First-principles data

- AgTlVO4 in Pnma: PBE+U net magnetization 0.00 μB/atom